Computed values

According to r2SCAN, GaNb4Ti10 (#12) has an electric field gradient Vzz at Ga of 0.39 ×10²¹ V/m², a (Vxx − Vyy)/Vzz at the Ga site of 0.40, a magnitude of CQ(Ga) of 1.62 MHz and a highest NQR transition frequency for Ga of 0.829 MHz.
At the r2SCAN level, O7S3Si2Tm4 (#141) shows an electric field gradient Vzz at Si of 2.82 ×10²¹ V/m² and a (Vxx − Vyy)/Vzz at the Si site of 0.93.